Computed values

decomposition of adsorbed Rh(CH₂CHCH₂)(CO)₂ to adsorbed Rh(CO)₂ and adsorbed CH₂CHCH₂ on the Rh(211) surface / r²SCAN+rVV10//rev-vdW-DF2 (remark: the same calculation in rev-vdW-DF2 missed its lab check; an earlier saddle may be higher; the slab's lower magnetic state isn't used) / Ea from the adsorbed reactant: 0.09 eV / transition-state energy referenced to the vapor-phase reactant: -4.81 eV
Ni5Al3 in Cmmm, Al on Ni's site paired with interstitial Ni, lowest such form found, with the a axis shorter than b / RPBE + dilute-defect thermodynamics (remark: not checked against measurements) / E_f^eff (300 °C, stoichiometric): 3.60 eV / effective formation energy at 300 °C with 0.2 at.% excess Al: 3.34 eV / effective formation energy at 300 °C with 0.2 at.% excess Ni: 3.86 eV
bare (110) face of tungsten, reaction Ta(NMe2)5 → Ta(NMe2)4* + NMe2* (Ta(NMe2)5 = pentakis(dimethylamido)tantalum) at a full inhibitor layer of acetic acid (bound by AcOH → C2H3O2* + ½ H2; 7.4 per nm²), in-plane cell area 1.48 nm², pressure of the gas 10 Pa / transition-state theory on r²SCAN+rVV10 (remark: not checked against measurements; a surface atom is drawn up, over an unknown barrier; from a constrained structure, not a true saddle; the inhibitors move aside, over an unknown barrier; with estimated vibrations) / Arrhenius activation energy of the reaction from the adsorbed state at 250 °C: 7.49 eV / log10 A (s⁻¹), reaction from the adsorbed state, 250 °C: 9.6 / log10 of the rate constant from the adsorbed state in s⁻¹ at 250 °C: -62.6 / log10 of the reaction probability at 250 °C: -77.1
reaction Al(CH₃)₂* + TiCl₄* → Al(CH₃)₂Cl* + TiCl₃* on the Al-terminated Al₃Ti(110) surface / harmonic transition-state theory on r²SCAN+rVV10//rev-vdW-DF2 (remark: the same calculation in rev-vdW-DF2 missed its lab check on barriers; an adsorbate has partly split; may include the slab's own magnetism; further bonds break past the saddle) / log10 of the reverse rate coefficient in s⁻¹ per surface site at 300 °C, for unit coverages of the reacting species: 11.0
gas-phase dissociation SnPhCl3⁺ → SnPhCl2 + Cl⁺ / ωB97M-V//ωB97X-D3(BJ) (remark: not checked against measurements) / E_diss at 0 K: 7.30 eV
the reaction Al(CH2CHCH2)Cl* → Al(CH2CHCH2)* + Cl* on Al/Co-terminated CoAl(110) / harmonic transition-state theory on RPBE//rev-vdW-DF2 / log10 of the forward rate constant in s⁻¹ at 200 °C: 7.1 / log10 of the forward rate constant in s⁻¹ at 300 °C: 8.0 / log10 of the forward rate constant in s⁻¹ at 400 °C: 8.6 / log10 of the reverse rate coefficient in s⁻¹ per surface site at 300 °C, for unit coverages of the reacting species: 11.6
(100)-oriented 180° domain wall in tetragonal BaTiO₃, -3% in-plane biaxial strain, polar axis out of plane / r²SCAN+rVV10 (remark: not checked against measurements) / computed Eg (of a single domain, on the supercell's k-mesh): 2.35 eV / computed Eg (with the walls, on the supercell's k-mesh): 2.33 eV / upward shift of the valence band top from its single-domain position: 0.00 eV / ΔE_CBM (vs. single domain): -0.01 eV
Ir(CH₂CHCH)(CO)₃(ads) on IrSi(011) (b < a < c setting) with outermost Si layer / rev-vdW-DF2 (remark: some starts fell apart, so it may be short-lived) / q_Bader(ads): -1.04 e / work function shift on adsorption at 1 adsorbate per 1.57 nm²: -0.02 eV / ω_max of the adsorbate (harmonic): 3037 cm^-1
Si at the Σ5 (310)[001] symmetric tilt grain boundary in fcc Ir, substituting on the most open Ir site, one solute atom per 0.94 nm² / r2SCAN meta-GGA (remark: this method missed its lab check) / energy of the segregated solute minus that of the solute on a substitutional site in bulk Ir: -0.06 eV
gas-phase allyl/hydride exchange Ni(C3H5)Cp + Si₂H₆ → Ni(H)Cp + CH₂CHCH₂SiH₂SiH₃ / r²SCAN-D4//ωB97X-D3(BJ) (remark: not checked against measurements; the saddle lies below the separated products; part of the path wasn't followed, so the barrier may be higher) / Δ‡H at 298 K (singlet PES, referenced to separated reactants): 97.7 kJ/mol
gaseous WCl5(NH2)⁻, doublet, anion of: amidopentachlorotungsten / ωB97X-D3(BJ) / ZPE: 0.883 eV
monoclinic Al1 Cu1 in C2/m, magnesium dopant on a copper site, Cu site with multiplicity 2 and Wyckoff letter a, axes chosen so that β = 125° / PBEsol + defect scattering theory (remark: not checked against measurements; may not be converged with the cell's size) / orientationally averaged specific residual resistivity (dilute limit): 2.42 μΩ cm per at.%
OH-terminated amorphous SiO₂ (4.1 OH nm⁻²), band of the bend of OH bonded to Si (mixed with the Si-O stretch of OH bonded to Si; motion of the slab's own bonds; one mode per cell) at the reacting site after the step O-H* + (O)2HfCl2* → (O)3HfCl* + HCl (earlier: HfCl4 binds at O-H and loses Cl as HCl, then the grafted group loses Cl as HCl to another O-H), computational cell 1.5 nm² in area / r²SCAN+rVV10 (remark: one small patch, and a learned potential made the glass; the product may have lower forms; less sure, as it couples to atoms that were held) / participation of the named motion in the band: 61 %
cubic B1 N1 in F4̄3m, nitrogen monovacancy, charge -1, atom: B with 3 N at 1.54 to 1.80 Å and 1 B at 2.01 Å, 1.5 Å from the defect / HSE06 ΔSCF on r²SCAN geometries (remark: such values missed their lab check, which had only other elements) / EB(B 1s) − EB(B 1s, perfect crystal): -1.86 eV
aqueous oxidation of the Si-Si bond of SiH-Si under the dimer of a nine-atom cage cut from Si(100) and capped with H (a cluster model of silicon) by HO2⁻, 3 additional explicit water molecules, 1 M etchant, stepwise oxidation / LC-ωPBE-D3(BJ)/SMD//B3LYP-D4 (remark: this method missed its lab check; the change with temperature is unreliable) / log₁₀(k_TST/s⁻¹) per bond (80 °C, [etchant] = 1 M): 0.3
an N vacancy near the interface of SiO2 on Si3N4, 3.1 Å into the amorphous Si3N4 from interface 1, at a site bonded to 3 Si / HSE06 hybrid DFT (remark: one site in one model; a metastable level; the glass itself may hold the carrier; this method missed its lab check; includes rebonding) / vertical charge transition level above the VBM of amorphous Si₃N₄ (charge +2 → +1): 2.63 eV / E(q = +1, geometry of q = +2) − E(q = +1, relaxed geometry): 2.42 eV / configuration coordinate displacement ΔQ for the +2/+1 transition: 7.2 amu^½ Å
hydrogen interstitial near the interface between monoclinic HfO₂(001) and amorphous SiO₂, 0.5 Å into the amorphous SiO2 from interface 2, bonded to 1 O at charge +1, bonded to 2 Hf at charge -1, Fermi level at the VBM of monoclinic HfO2, against H2 molecules / HISS (remark: one site in one model; not checked against measurements) / ΔHf (q = +1): -4.51 eV / ΔHf (q = -1): 5.13 eV
low-density a-InGaZnO₄ (ρ = 4.75 g/cm³), Zn atom (bonded to 4 O; 2.50 Å from the defect) at interstitial H (charge -1; as a hydroxyl; nearest metals Zn at 2.5 Å, In at 2.6 Å, Zn at 2.6 Å, In at 3.0 Å and Zn at 3.0 Å) / LAK on r²SCAN geometries (remark: such values missed their lab check; a learned potential made the glass; it may ionize in a larger cell; metals trap two of the electrons, and in HSE06 such forms are almost never as stable as charge +1) / zinc-67 quadrupolar coupling C_Q: -34.2 MHz
the reaction SiI3* → SiI2* + I* on Ni-terminated δ-Ni2Si(100) (axes b < a < c) / harmonic transition-state theory on r²SCAN+rVV10//rev-vdW-DF2 (remark: the same calculation in rev-vdW-DF2 missed its lab check on barriers; a bond is so stretched that an adsorbate may be little more than its pieces; no saddle was found on the path) / log10 of the reverse rate coefficient in s⁻¹ per surface site at 300 °C, for unit coverages of the reacting species: 5.3
a-InGaZnO (In:Ga:Zn = 1:3:2), O atom (of a hydroxyl; neighbours Ga at 1.88 Å (which has 4 O), In at 2.14 Å (5 O); H at 1.007 Å; 1.01 Å from the defect) at interstitial H (charge +1; as a hydroxyl; nearest metals Ga at 2.4 Å, In at 2.7 Å, In at 2.7 Å, Ga at 3.0 Å and Zn at 3.3 Å) / r2SCAN meta-GGA (remark: such values missed their lab check; a learned potential made the glass) / ¹⁷O quadrupole coupling C_Q (eQV_zz/h): 5.86 MHz / quadrupole asymmetry parameter η: 0.56
cubic N1 Zr1 in Fm3̄m, vacancy-assisted cobalt migration, substituting for Zr, as a complex with a vacant Zr site / r2SCAN meta-GGA / QB(Co, TS) from Bader charge analysis: 0.67 e / magnetic moment of Co at the transition state: 1.81 μB / relaxation volume at the saddle point: -0.2 Å^3 / minimum Co-N distance at the transition state: 2.06 Å
SiH₃Cl on 1 ML fcc-site H preadsorbed on Ru(0001), non-dissociative adsorption, θ = 0.99 nm⁻² / r²SCAN+rVV10 (remark: not checked against measurements) / E_ads (negative for stable adsorption): -0.31 eV
hydrogenated amorphous silicon carbonitride (SiCN:H) with 39% H (modelled as Si36N22C28H54), reaction Si-N + NH3 → Si-NH2 + H-N of one molecule with one Si-N bond, lowest found in a search over such bonds / PBE0-D3(BJ) on r²SCAN+rVV10 geometries (remark: barely checked against measurements; the glass is a bond-switching model; probably about 0.2 eV too low, to judge by coupled cluster on molecules) / ETS (vs. free gas + empty glass): 0.70 eV
tetragonal (P42/nmc) ZrO₂ co-doped with Gd on 6.25% and Ce on 3.12% of the cation sites, with compensating vacancies on 1.56% of the O sites, fully relaxed, single Zr₂₉Gd₂CeO₆₃ SQS / r²SCAN+rVV10 (remark: not checked against measurements) / ⟨ε∞⟩: 5.11
hexagonal Mo1 P1 in P6̄m2, freestanding 1.43-nm-thick (0001)-oriented thin film, atomic layers: 9, termination: Mo on both faces / r2SCAN meta-GGA (remark: not checked against measurements) / energy ΔE above the bulk crystal at T = 0 K with Mo metal as the reservoir for atoms in excess of stoichiometry: 0.417 eV atom⁻¹ / surface energy per nominal area at 0 K (excess atoms referenced to Mo metal): 3.32 J m-2
interstitial H in non-crystalline In-Ga oxide of metal ratio In:Ga = 2:1, S6 (180-atom structural model) / HISS (remark: a learned potential made the glass; the activation energy is too high, to judge by measurements) / long-range migration enthalpy Em from the ground-state site, q = +1: 1.51 eV
H-terminated Si(111), reaction GeH4(g) + H* → GeH3* + H2(g) (exchange with a surface group; the molecule's Ge atom gives one of its own H atoms to the leaving group, and takes the surface's) at a surface Si atom, slab model with a 1.15 nm² lateral cell / r²SCAN+rVV10 / change in zero-point energy on adsorption, before reaction: 0.02 eV / ZPE contribution to the overall reaction energy, with reactants and products both at infinite separation: -0.11 eV
PO on Al-terminated gamma-TiAl(110) / r²SCAN+rVV10//rev-vdW-DF2 (remark: the same calculation in rev-vdW-DF2 missed its lab check; the slab's lower magnetic state isn't used) / formation energy relative to H₂O(g), PH₃(g) and H₂(g): -1.47 eV
gaseous TaCl2Br⁺, doublet, cation of: bromodichlorotantalum / ωB97X-D3(BJ) / harm. freq. (mode 1/6, ascending): 30 cm^-1 / harm. freq. (mode 2/6, ascending): 84 cm^-1 / harm. freq. (mode 3/6, ascending): 103 cm^-1 / harm. freq. (mode 4/6, ascending): 328 cm^-1 / harm. freq. (mode 5/6, ascending): 468 cm^-1 / harm. freq. (mode 6/6, ascending): 485 cm^-1
scission of CH₂C* into CHC* and H* on the (011) face of PtSi terminated by Si (axes b < a < c) / harmonic transition-state theory on optB88-vdW//rev-vdW-DF2 (remark: the same calculation in rev-vdW-DF2 missed its lab check on barriers) / log10 of the reverse rate coefficient in s⁻¹ per surface site at 300 °C, for unit coverages of the reacting species: 3.5
van der Waals stack of 5 MoS₂ sheets in the order AbA, CaC, AcA, CaC, AbA, anion positions in capital letters, lowest atomic plane first / DFT-LDA (remark: not checked against measurements) / mean electrostatic potential at the atomic positions in layer 2 referenced to that in layer 1 (bottom layer counted first): 93.6 mV / mean electrostatic potential at the atomic positions in layer 3 referenced to that in layer 2 (bottom layer counted first): -0.6 mV / mean electrostatic potential at the atomic positions in layer 4 referenced to that in layer 3 (bottom layer counted first): 0.6 mV / mean electrostatic potential at the atomic positions in layer 5 referenced to that in layer 4 (bottom layer counted first): -93.6 mV
reaction GaH₂I(g) + e⁻ → GaH₂⁺(g) + I(g) + 2e⁻ / ωB97M-V//ωB97X-D3(BJ) (remark: not checked against measurements) / 0 K thermochemical threshold energy: 10.15 eV